First-principles data

DFT-HSE06 gives the (011) surface of LaY15O24 [C2] (outermost layer 2 O, subsurface 4 O, from the bulk band edges) an E_vac − E_CBM of 1.28 eV. DFT-r2SCAN predicts that the (100) surface of BaAl4O7 [Pmn21] (ending in half a plane of BaO over Al, from the bulk band edges) has an E_vac − E_CBM of 0.97 eV. DFT-r2SCAN gives the (11-1) surface of Zn2Ge2AsP3 [C2] (outermost layer ZnGeP2, subsurface ZnGeAsP, from the bulk band edges) an E_vac − E_CBM of 3.94 eV. DFT-HSE06 gives the (001) surface of BaCa(CO3)2 [P21/m] (ending in O over C, from the bulk band edges) an E_vac − E_CBM of 0.99 eV.